Relaxed structures from a DFT study of an Al vacancy near the interface of SiO2 on the polar faces of Al0.25Ga0.75N

They can include metastable forms and reference structures, such as a clean host or a free molecule. Learned potentials proposed many of the starting structures, and made any amorphous part.

A periodic cell (Al19Ga59H6N75O73Si33, charge +3), relaxed in r2SCAN:
265
Lattice="11.4786 0 0 -0.4415 11.4701 0 0.8757 -0.6175 24.9292" pbc="T T T"
N 2.294 8.833 0.419
N 8.498 7.164 0.484
N 4.624 11.065 0.55
N 9.414 4.144 0.671
N 6.242 4.887 0.749
N 3.292 5.713 0.718
N 0.155 6.437 0.675
N 5.425 7.924 0.689
N 1.879 0.416 0.846
N 7.235 1.907 0.843
N 1.031 3.391 0.827
N 10.757 9.553 0.822
N 7.79 10.319 0.848
N 10.382 1.135 0.91
N 4.134 2.694 0.923
Ga 4.079 9.311 1.142
Ga 8.04 5.387 1.194
Ga 1.909 7.035 1.208
Ga 10.303 7.708 1.183
Al 1.052 10.07 1.235
Ga 6.788 0.09 1.282
Ga 3.74 0.847 1.254
Ga 11.159 4.696 1.307
Al 5.017 6.161 1.338
Ga 7.232 8.511 1.251
Al 0.599 1.654 1.429
Ga 9.023 2.384 1.377
Ga 2.781 3.96 1.38
Al 9.505 10.859 1.387
Ga 5.909 3.153 1.459
N 8.057 5.44 3.215
N 1.958 7.027 3.217
N 10.291 7.732 3.19
N 4.084 9.258 3.164
N 1.096 9.998 3.172
N 6.771 0.111 3.262
N 3.723 0.868 3.254
N 0.634 1.65 3.307
N 8.98 2.407 3.342
N 2.803 3.984 3.33
N 11.178 4.695 3.276
N 5.002 6.219 3.296
N 7.176 8.497 3.272
N 9.472 10.81 3.283
N 5.909 3.197 3.389
Al 5.39 8.039 3.708
Ga 1.956 0.333 3.85
Al 6.356 4.946 3.83
Al 3.203 5.739 3.804
Ga 0.167 6.487 3.841
Ga 8.559 7.196 3.797
Al 2.368 8.777 3.832
Ga 10.798 9.512 3.833
Ga 7.686 10.345 3.795
Ga 10.341 1.138 3.901
Ga 7.215 1.881 3.94
Ga 4.119 2.651 3.912
Ga 1.032 3.434 3.921
Ga 9.411 4.203 3.902
Ga 4.567 11.046 3.866
N 3.194 5.758 5.75
N 5.391 8.076 5.684
N 1.95 0.345 5.815
N 6.351 4.977 5.783
N 0.185 6.466 5.845
N 8.541 7.243 5.831
N 2.397 8.748 5.763
N 10.781 9.521 5.805
N 7.639 10.356 5.839
N 4.609 11.034 5.841
N 10.328 1.125 5.855
N 7.195 1.859 5.9
N 4.123 2.667 5.876
N 1.002 3.455 5.872
N 9.444 4.231 5.877
Ga 4.987 6.253 5.958
Ga 7.197 8.546 5.953
Ga 8.99 2.403 6.44
Ga 2.784 3.953 6.431
Al 11.196 4.71 6.439
Al 1.924 7.018 6.385
Ga 10.328 7.764 6.445
Al 4.106 9.306 6.42
Ga 9.463 10.798 6.422
Al 6.75 0.109 6.454
Ga 3.707 0.848 6.478
Ga 0.633 1.626 6.453
Ga 5.893 3.19 6.473
Ga 8.094 5.47 6.502
Ga 1.07 10.04 6.462
N 11.21 4.689 8.339
N 1.96 6.981 8.296
N 4.102 9.316 8.272
N 6.759 0.125 8.367
N 3.699 0.91 8.44
N 0.677 1.583 8.409
N 8.987 2.381 8.375
N 2.842 3.94 8.382
N 10.291 7.789 8.418
N 1.065 10.091 8.437
N 9.467 10.77 8.371
N 5.877 3.287 8.451
N 8.047 5.466 8.484
N 5.195 6.527 8.748
Ga 10.363 1.129 8.995
Ga 7.209 1.94 9.048
Al 4.13 2.681 8.975
Ga 1.037 3.378 9.049
Ga 9.485 4.121 9.034
Ga 0.175 6.477 8.968
N 5.55 7.597 8.956
Ga 2.431 8.78 8.971
Al 1.988 0.365 9.064
Ga 10.811 9.564 9.145
Ga 7.755 10.638 9.124
Ga 4.553 10.993 9.059
Ga 3.033 5.644 9.153
Al 6.487 4.828 9.312
Ga 8.803 7.016 9.294
N 4.097 2.745 10.806
N 10.302 1.105 10.892
N 9.442 4.114 10.938
N 0.173 6.512 10.887
N 2.381 8.695 10.899
N 7.691 10.271 10.93
N 2.002 0.4 11.009
N 7.257 1.918 10.989
N 1 3.321 10.983
N 4.53 11.018 11.038
N 3.204 5.736 11.056
N 8.544 7.248 11.117
N 10.841 9.593 11.131
N 6.33 4.931 11.182
Al 1.882 6.993 11.332
Ga 3.81 1.004 11.543
Ga 6.759 0.112 11.566
Al 0.565 1.545 11.579
Al 9.034 2.366 11.584
Ga 11.215 4.682 11.561
N 5.325 8.085 11.63
Ga 5.812 3.067 11.673
Ga 2.755 3.879 11.709
Ga 1.218 10.072 11.661
Ga 9.449 10.83 11.669
Ga 8.177 5.387 11.765
Ga 10.368 7.779 11.836
Ga 7.156 8.534 11.786
Al 3.963 9.33 11.773
Ga 4.985 6.251 11.982
O 5.075 1.946 13.053
O 2.618 9.791 13.149
O 11.742 0.996 13.199
H 2.763 3.798 13.223
O 6.999 -0.096 13.306
O 9.342 2.168 13.265
O 11.442 5.179 13.278
H 10.594 7.846 13.343
O 8.764 5.247 13.427
O 7.749 8.939 13.468
O 4.909 5.798 13.737
O 9.137 11.08 13.725
Si 10.334 1.131 13.997
Si 7.563 10.404 14.09
Si 10.156 5.242 14.253
O 3.281 7.667 14.519
Si 5.221 2.273 14.68
Si 3.004 9.252 14.705
O 6.434 3.377 14.758
O 4.413 10.003 14.888
Si 4.074 6.315 15.027
O 3.758 2.77 15.14
O 10.226 3.989 15.245
O 10.139 6.558 15.216
O 2.888 5.248 15.354
O 10.628 1.451 15.539
O 5.601 0.987 15.555
O 6.929 10.459 15.579
O 1.178 3.167 15.752
Si 2.69 3.729 15.895
O 7.771 5.6 15.871
O 1.916 9.496 15.859
Si 5.367 10.887 15.864
Si 11.09 2.935 16.087
Si 7.137 4.087 16.062
Si 8.959 6.671 16.313
O 4.984 6.611 16.368
O 8.648 8.267 16.528
O 10.933 9.644 16.648
O 8.149 3.034 16.753
O 5.905 4.295 17.096
Si 0.969 9.372 17.194
O 4.849 10.55 17.342
O 3.023 3.717 17.449
Si 9.488 9.391 17.365
O 10.618 3.06 17.633
O 8.632 10.746 17.634
Si 5.567 5.772 17.678
O 9.459 6.164 17.765
O 1.067 7.909 17.923
Si 9.052 2.969 18.114
O 1.43 10.518 18.263
O 6.908 6.282 18.483
Si 3.131 4.589 18.789
O 4.389 5.615 18.759
Si 5.355 -0.461 18.898
O 8.856 1.584 18.894
Si 8.409 5.778 18.942
O 9.892 8.904 18.862
Si 8.465 0.028 18.963
O 1.819 5.518 18.967
O 6.889 -0.092 19.137
O 4.48 0.894 19.118
O 8.55 4.165 19.1
Si 1.378 7.041 19.281
Si 1.673 -0.381 19.784
O 4.434 9.724 19.783
O 3.372 3.435 19.876
O 2.093 1.167 19.985
O 2.6 7.788 20.031
Si 3.572 1.849 20.088
Si 9.946 9.838 20.199
O 11.177 10.874 20.213
O 8.883 6.503 20.305
O 11.572 6.869 20.277
O 8.638 10.766 20.277
Si 3.259 9.098 20.706
O 2.132 10.25 20.835
Si 10.183 7.123 21.047
O 10.037 8.712 21.342
O 4.333 1.884 21.515
O 5.82 -0.253 22.037
O 3.652 8.667 22.24
Si 5.264 1.147 22.57
O 10.121 6.445 22.564
O 5.349 4.158 23.239
O 1.542 7.309 23.227
O 6.162 8.625 23.157
O 11.496 4.241 23.266
O 2.751 4.691 23.345
O 6.46 1.917 23.371
O 10.175 1.892 23.38
O 8.789 4.111 23.4
O 7.403 6.232 23.393
O 1.562 0.89 23.481
O 4.69 6.593 23.535
Si 2.684 8.381 23.516
Ga 6.031 10.368 23.466
O 8.216 -0.569 23.581
Ga 1.181 5.565 23.624
O 8.729 8.308 23.592
O 10.357 10.331 23.64
O 4.16 0.606 23.725
Ga 7.026 3.697 23.686
Si 8.964 6.719 23.656
O 1.977 9.854 23.679
Ga 11.295 0.587 23.835
Si 10.218 3.441 23.773
Si 4.205 5.063 23.827
Si 6.158 7.219 23.817
Si 2.723 -0.061 24.004
Si 8.877 9.842 23.986
H 8.082 1.272 24.744
H 1.927 2.76 24.728
H 11.579 9.03 24.728
H 5.112 2.124 24.837

A periodic cell (Al19Ga59H6N75O73Si33, net moment 3 μB), relaxed in r2SCAN:
265
Lattice="11.4786 0 0 -0.4415 11.4701 0 0.8757 -0.6175 24.9292" pbc="T T T"
N 2.295 8.826 0.434
N 8.494 7.163 0.483
N 4.623 11.05 0.569
N 9.405 4.141 0.67
N 6.24 4.88 0.733
N 3.292 5.702 0.707
N 0.157 6.431 0.69
N 5.421 7.92 0.671
N 1.032 3.381 0.84
N 10.754 9.552 0.831
N 7.788 10.315 0.83
N 1.876 0.403 0.856
N 10.376 1.122 0.918
N 7.228 1.895 0.85
N 4.132 2.685 0.939
Ga 8.032 5.39 1.238
Ga 10.295 7.702 1.221
Ga 4.092 9.289 1.2
Ga 6.793 0.077 1.329
Ga 3.742 0.837 1.294
Ga 11.153 4.687 1.332
Ga 1.917 7.018 1.252
Ga 7.22 8.505 1.292
Al 1.049 10.056 1.273
Ga 9.015 2.38 1.398
Ga 2.784 3.961 1.417
Al 5.018 6.161 1.36
Al 9.489 10.845 1.426
Al 0.594 1.644 1.454
Ga 5.909 3.155 1.486
N 8.039 5.438 3.222
N 1.97 7.007 3.234
N 10.281 7.716 3.199
N 7.163 8.479 3.24
N 4.104 9.222 3.2
N 1.099 9.98 3.189
N 6.776 0.088 3.277
N 3.724 0.851 3.269
N 0.628 1.637 3.318
N 8.977 2.398 3.342
N 2.807 3.988 3.349
N 11.171 4.684 3.279
N 5.006 6.21 3.26
N 9.451 10.79 3.297
N 5.909 3.196 3.398
Al 5.422 7.984 3.834
Ga 1.953 0.32 3.876
Ga 10.327 1.118 3.926
Ga 4.122 2.647 3.939
Ga 1.032 3.429 3.942
Ga 9.394 4.203 3.919
Al 6.324 4.966 3.897
Al 3.256 5.742 3.887
Ga 0.166 6.477 3.868
Ga 8.522 7.21 3.865
Al 2.379 8.754 3.863
Ga 10.784 9.496 3.86
Ga 7.664 10.278 3.889
Ga 4.576 11.021 3.895
Ga 7.211 1.867 3.959
N 5.413 8.025 5.748
N 1.943 0.333 5.825
N 6.337 4.966 5.788
N 3.22 5.755 5.784
N 0.188 6.449 5.846
N 8.533 7.232 5.814
N 2.397 8.731 5.78
N 10.775 9.51 5.812
N 7.624 10.321 5.841
N 10.321 1.11 5.862
N 7.194 1.839 5.899
N 4.117 2.651 5.883
N 0.996 3.441 5.874
N 9.444 4.212 5.87
N 4.607 11.018 5.851
Al 11.186 4.696 6.449
Ga 5.008 6.247 6.441
Al 1.931 6.988 6.415
Ga 7.175 8.506 6.413
Al 4.137 9.262 6.428
Ga 9.428 10.778 6.442
Al 6.763 0.086 6.473
Ga 3.709 0.835 6.482
Ga 0.621 1.618 6.467
Ga 8.983 2.396 6.453
Ga 5.902 3.19 6.482
Ga 2.783 3.962 6.45
Ga 8.079 5.463 6.507
Ga 10.301 7.738 6.452
Ga 1.065 10.02 6.46
N 11.187 4.671 8.338
N 1.933 6.969 8.328
N 7.388 8.541 8.322
N 4.073 9.351 8.274
N 6.76 0.111 8.379
N 3.675 0.902 8.441
N 0.649 1.578 8.414
N 8.98 2.386 8.378
N 5.876 3.221 8.447
N 2.801 3.92 8.392
N 5.016 5.998 8.367
N 10.283 7.762 8.408
N 1.056 10.085 8.432
N 9.438 10.779 8.386
N 8.045 5.437 8.473
Al 4.117 2.685 8.94
Ga 0.132 6.464 8.944
Ga 2.423 8.762 8.937
Al 1.96 0.365 9.032
Ga 10.315 1.107 8.974
Ga 7.213 1.9 9.027
Ga 1.031 3.39 9.032
Ga 9.428 4.163 9.02
Ga 3.255 5.695 9.04
Ga 7.65 10.309 9.013
Ga 4.564 11.012 9.032
Ga 8.528 7.211 9.126
Ga 10.771 9.536 9.063
Al 6.354 4.932 9.162
N 4.085 2.738 10.784
N 10.296 1.121 10.885
N 9.434 4.111 10.936
N 0.165 6.496 10.873
N 2.381 8.704 10.893
N 7.673 10.277 10.934
N 1.977 0.394 10.99
N 7.255 1.911 10.983
N 0.992 3.318 10.981
N 3.217 5.736 11.032
N 4.525 11.019 11.039
N 6.313 4.94 11.124
N 8.525 7.244 11.065
N 10.808 9.577 11.073
Al 1.887 6.969 11.205
Ga 6.779 0.111 11.541
Ga 3.788 1.003 11.474
Ga 11.201 4.68 11.529
Ga 1.15 10.059 11.546
Ga 9.422 10.836 11.539
Al 0.548 1.552 11.561
Al 9.02 2.376 11.563
Ga 5.82 3.076 11.594
Ga 2.744 3.895 11.66
Ga 8.164 5.405 11.685
Ga 10.338 7.741 11.749
N 5.324 8.101 11.781
Ga 7.26 8.55 11.773
Al 3.889 9.401 11.804
Ga 4.954 6.155 11.91
O 5.088 1.997 13.045
O 11.728 1.005 13.192
H 2.786 3.814 13.182
O 2.649 9.789 13.175
O 6.948 -0.093 13.307
O 9.315 2.166 13.258
O 11.389 5.14 13.271
H 10.546 7.851 13.263
O 8.696 5.262 13.4
O 7.649 8.929 13.524
O 4.95 5.896 13.726
O 9.106 11.078 13.749
Si 10.308 1.12 13.968
Si 7.54 10.432 14.079
Si 10.089 5.244 14.207
O 3.289 7.692 14.605
Si 5.212 2.293 14.653
Si 3.015 9.276 14.721
O 6.41 3.409 14.788
O 4.423 10.018 14.936
Si 4.106 6.341 15.026
O 3.744 2.765 15.147
O 10.1 6.562 15.189
O 10.165 4.017 15.253
O 2.93 5.26 15.344
O 10.619 1.472 15.512
O 5.587 1.02 15.565
O 6.942 10.512 15.593
O 1.156 3.222 15.725
Si 2.683 3.746 15.869
O 7.753 5.601 15.908
O 1.912 9.532 15.869
Si 5.383 10.927 15.871
Si 11.065 2.959 16.044
Si 7.128 4.084 16.084
Si 8.952 6.675 16.305
O 5.017 6.604 16.381
O 8.64 8.272 16.545
O 10.927 9.658 16.662
O 8.137 3.02 16.77
O 5.918 4.283 17.151
Si 0.968 9.388 17.196
O 2.993 3.737 17.435
Si 9.48 9.398 17.373
O 4.89 10.581 17.361
O 10.622 3.064 17.609
Si 5.58 5.771 17.694
O 8.624 10.752 17.655
O 9.466 6.177 17.762
O 1.065 7.925 17.928
Si 9.066 2.971 18.109
O 1.431 10.531 18.268
O 6.914 6.286 18.511
Si 3.128 4.596 18.777
O 4.385 5.624 18.762
Si 5.37 -0.45 18.918
O 8.879 1.592 18.908
Si 8.425 5.786 18.944
O 9.89 8.914 18.869
Si 8.474 0.04 18.986
O 1.822 5.53 18.971
O 4.481 0.898 19.123
O 8.574 4.173 19.096
O 6.898 -0.065 19.185
Si 1.381 7.054 19.287
Si 1.683 -0.372 19.791
O 4.444 9.729 19.791
O 3.38 3.437 19.86
O 2.098 1.177 19.99
O 2.606 7.806 20.023
Si 3.581 1.854 20.099
Si 9.958 9.841 20.21
O 11.186 10.881 20.212
O 8.899 6.511 20.302
O 11.577 6.871 20.28
O 8.653 10.773 20.293
Si 3.271 9.102 20.725
O 2.145 10.26 20.834
Si 10.193 7.12 21.068
O 10.065 8.713 21.342
O 4.348 1.885 21.514
O 5.798 -0.271 22.069
O 3.652 8.654 22.245
Si 5.261 1.14 22.593
O 10.115 6.444 22.57
O 6.16 8.618 23.136
O 5.351 4.16 23.224
O 1.556 7.3 23.227
O 11.487 4.257 23.266
O 2.756 4.69 23.327
O 6.46 1.916 23.367
O 10.203 1.898 23.365
O 8.785 4.086 23.367
O 7.406 6.237 23.387
O 1.558 0.87 23.48
O 4.688 6.588 23.523
Si 2.696 8.369 23.545
Ga 6.024 10.354 23.51
O 8.209 -0.577 23.553
O 8.739 8.316 23.562
O 10.346 10.339 23.604
O 4.142 0.626 23.73
Ga 7.024 3.701 23.717
Ga 1.191 5.558 23.665
Si 8.961 6.73 23.675
O 1.997 9.851 23.664
Si 10.214 3.443 23.781
Si 4.207 5.057 23.834
Si 6.155 7.221 23.823
Ga 11.292 0.581 23.867
Si 2.72 -0.069 24.024
Si 8.873 9.846 23.987
H 1.935 2.751 24.743
H 11.576 9.029 24.739
H 8.069 1.253 24.754
H 5.099 2.115 24.855

A periodic cell (Al19Ga59H6N75O73Si33, charge -1), relaxed in r2SCAN:
265
Lattice="11.4786 0 0 -0.4415 11.4701 0 0.8757 -0.6175 24.9292" pbc="T T T"
N 2.294 8.831 0.429
N 8.494 7.168 0.478
N 4.624 11.053 0.568
N 9.406 4.145 0.665
N 6.241 4.883 0.727
N 3.294 5.705 0.703
N 0.157 6.434 0.688
N 5.421 7.923 0.667
N 7.229 1.899 0.846
N 1.032 3.383 0.838
N 10.754 9.557 0.826
N 7.789 10.318 0.824
N 1.876 0.406 0.851
N 10.376 1.125 0.914
N 4.133 2.689 0.933
Ga 8.033 5.394 1.242
Ga 10.296 7.706 1.225
Ga 4.093 9.291 1.205
Ga 6.796 0.081 1.332
Ga 3.742 0.842 1.298
Ga 11.153 4.69 1.336
Ga 1.918 7.02 1.255
Ga 7.22 8.509 1.297
Al 1.049 10.059 1.276
Ga 9.015 2.384 1.401
Ga 2.785 3.964 1.42
Al 5.019 6.164 1.362
Al 9.489 10.848 1.429
Al 0.594 1.647 1.457
Ga 5.91 3.159 1.488
N 8.039 5.44 3.218
N 1.971 7.008 3.23
N 10.281 7.719 3.196
N 7.162 8.482 3.238
N 4.105 9.225 3.197
N 1.099 9.983 3.185
N 6.779 0.092 3.272
N 3.723 0.857 3.265
N 0.628 1.64 3.317
N 8.978 2.401 3.34
N 2.808 3.992 3.347
N 11.171 4.686 3.277
N 5.007 6.213 3.256
N 9.45 10.793 3.296
N 5.91 3.2 3.394
Al 5.423 7.984 3.848
Ga 1.953 0.324 3.882
Ga 10.326 1.119 3.935
Ga 4.125 2.652 3.947
Ga 1.034 3.433 3.95
Ga 9.393 4.206 3.927
Al 6.324 4.971 3.907
Al 3.26 5.746 3.896
Ga 0.166 6.479 3.875
Ga 8.521 7.213 3.873
Al 2.377 8.756 3.863
Ga 10.782 9.499 3.867
Ga 7.663 10.279 3.899
Ga 4.578 11.028 3.896
Ga 7.211 1.872 3.966
N 1.945 0.336 5.824
N 6.34 4.969 5.787
N 3.221 5.759 5.783
N 0.186 6.451 5.845
N 8.534 7.232 5.81
N 5.412 8.029 5.751
N 2.392 8.733 5.771
N 10.773 9.511 5.811
N 7.625 10.326 5.839
N 4.609 11.029 5.841
N 10.322 1.11 5.864
N 7.196 1.844 5.898
N 4.119 2.656 5.882
N 0.998 3.443 5.876
N 9.446 4.213 5.87
Al 1.932 6.987 6.42
Al 4.133 9.272 6.417
Al 6.766 0.089 6.478
Ga 3.711 0.84 6.489
Ga 0.622 1.62 6.477
Ga 8.984 2.398 6.464
Ga 5.904 3.199 6.498
Ga 2.788 3.97 6.463
Al 11.186 4.697 6.457
Ga 8.076 5.466 6.518
Ga 5.011 6.247 6.495
Ga 10.296 7.74 6.464
Ga 7.177 8.506 6.453
Ga 1.065 10.021 6.464
Ga 9.425 10.777 6.457
N 4.023 9.409 8.248
N 11.185 4.668 8.339
N 1.933 6.964 8.325
N 7.37 8.536 8.325
N 6.766 0.109 8.378
N 3.672 0.912 8.442
N 0.65 1.577 8.419
N 8.985 2.386 8.384
N 2.798 3.915 8.396
N 5.022 6.01 8.38
N 10.289 7.76 8.413
N 1.051 10.089 8.429
N 9.447 10.78 8.394
N 5.885 3.208 8.454
N 8.044 5.438 8.473
Ga 2.418 8.754 8.94
Al 1.96 0.364 9.044
Ga 10.314 1.107 8.987
Ga 7.218 1.896 9.038
Al 4.123 2.695 8.951
Ga 1.033 3.393 9.04
Ga 9.42 4.17 9.027
Ga 3.298 5.703 9.05
Ga 0.134 6.46 8.953
Ga 7.641 10.267 9.015
Ga 4.569 11.023 9.042
Ga 8.491 7.233 9.127
Ga 10.77 9.529 9.078
Al 6.329 4.957 9.157
N 4.086 2.734 10.792
N 10.298 1.116 10.898
N 9.434 4.11 10.941
N 0.163 6.491 10.878
N 2.378 8.693 10.879
N 7.672 10.271 10.935
N 1.979 0.387 10.997
N 7.257 1.909 10.991
N 0.991 3.313 10.983
N 3.215 5.724 11.039
N 4.527 11.018 11.035
N 6.311 4.942 11.128
N 8.52 7.249 11.069
N 10.821 9.577 11.082
Al 1.891 6.959 11.198
Ga 6.783 0.101 11.54
Ga 3.794 0.995 11.474
Ga 11.202 4.677 11.528
Ga 9.415 10.82 11.53
Al 0.553 1.549 11.568
Al 9.019 2.375 11.568
Ga 5.822 3.091 11.593
Ga 1.178 10.044 11.573
Ga 2.75 3.902 11.667
Ga 8.156 5.413 11.679
Ga 10.321 7.742 11.747
N 5.317 8.097 11.741
Ga 7.18 8.528 11.772
Al 3.949 9.333 11.755
Ga 4.972 6.228 11.909
O 5.093 1.998 13.048
O 11.738 1.029 13.209
H 2.754 3.776 13.188
O 2.627 9.765 13.151
O 6.961 -0.087 13.311
O 9.319 2.179 13.266
O 11.392 5.123 13.278
H 10.572 7.838 13.256
O 8.697 5.258 13.4
O 7.704 8.939 13.505
O 4.908 5.823 13.725
O 9.117 11.091 13.768
Si 10.311 1.129 13.97
Si 7.554 10.427 14.07
Si 10.089 5.241 14.204
O 3.293 7.684 14.62
Si 5.217 2.292 14.65
Si 3.007 9.266 14.692
O 6.421 3.4 14.793
O 4.395 10.038 14.923
Si 4.101 6.322 15.017
O 3.754 2.771 15.157
O 10.099 6.562 15.188
O 10.166 4.028 15.272
O 2.911 5.265 15.385
O 10.613 1.478 15.522
O 5.592 1.022 15.57
O 6.935 10.494 15.584
O 1.157 3.212 15.737
O 1.901 9.521 15.85
Si 2.683 3.741 15.875
O 7.752 5.596 15.915
Si 5.38 10.922 15.85
Si 11.065 2.96 16.048
Si 7.131 4.077 16.085
Si 8.951 6.671 16.3
O 5.021 6.589 16.377
O 8.633 8.266 16.547
O 10.921 9.655 16.66
O 8.142 3.017 16.777
O 5.926 4.271 17.159
Si 0.967 9.383 17.176
O 4.894 10.574 17.35
O 2.992 3.709 17.446
Si 9.473 9.395 17.366
O 10.626 3.062 17.62
Si 5.58 5.762 17.687
O 8.62 10.75 17.653
O 9.464 6.176 17.76
O 1.061 7.923 17.923
Si 9.07 2.97 18.113
O 1.433 10.526 18.252
O 6.911 6.28 18.515
Si 3.128 4.587 18.773
O 4.386 5.613 18.758
Si 5.368 -0.451 18.9
O 8.878 1.59 18.914
Si 8.424 5.784 18.941
O 9.881 8.91 18.864
Si 8.47 0.038 18.983
O 1.822 5.526 18.962
O 4.481 0.9 19.107
O 8.578 4.172 19.103
O 6.894 -0.066 19.183
Si 1.381 7.05 19.276
Si 1.68 -0.378 19.773
O 4.436 9.734 19.784
O 3.374 3.436 19.869
O 2.1 1.17 19.978
O 2.608 7.8 20.013
Si 3.581 1.851 20.088
Si 9.956 9.84 20.2
O 11.18 10.884 20.189
O 8.9 6.513 20.299
O 11.58 6.866 20.275
O 8.648 10.768 20.29
Si 3.266 9.1 20.716
O 2.132 10.25 20.821
Si 10.196 7.121 21.063
O 10.075 8.715 21.333
O 4.352 1.873 21.501
O 5.798 -0.277 22.072
O 3.649 8.653 22.236
Si 5.262 1.137 22.587
O 10.115 6.448 22.566
O 6.16 8.62 23.132
O 5.35 4.161 23.22
O 1.556 7.304 23.223
O 11.486 4.264 23.259
O 2.757 4.696 23.321
O 6.462 1.918 23.355
O 10.211 1.903 23.356
O 8.785 4.083 23.358
O 7.408 6.243 23.383
O 8.21 -0.575 23.545
O 1.559 0.872 23.473
O 4.691 6.589 23.517
Si 2.696 8.374 23.542
Ga 6.025 10.355 23.517
O 8.742 8.322 23.552
O 10.346 10.345 23.593
O 4.14 0.633 23.724
Ga 7.024 3.703 23.717
Ga 1.192 5.562 23.668
Si 8.962 6.737 23.674
O 2.001 9.857 23.653
Si 10.215 3.447 23.779
Si 4.208 5.059 23.833
Si 6.156 7.223 23.823
Ga 11.294 0.586 23.869
Si 2.721 -0.064 24.022
Si 8.875 9.851 23.984
H 8.071 1.257 24.749
H 1.935 2.753 24.742
H 11.575 9.032 24.735
H 5.096 2.119 24.85
